## MAX-phase V2GaC (0001)/cubic LaSn3 (100) interface
r2SCAN+rVV10 results
ideal work of separation (W_sep): 3.34 J/m^2
shortest nearest-neighbor distance across the interface: 2.69 Å
work function difference (film minus the substrate): 0.247 eV